{"formula": "HfN", "sg": "Fm-3m", "case": "randomly distributed Ru_Hf substitutional defects, Hf-site fraction 6%, overall site fraction 2.9/100", "xc": "PBEsol", "remark": "many defects may have changed form on relaxing", "root-mean-square displacement of atoms from their ideal lattice positions [angstrom]": 0.12, "largest principal strain against the equal-volume perfect lattice in any cell, good to 2 points [%]": 0.2}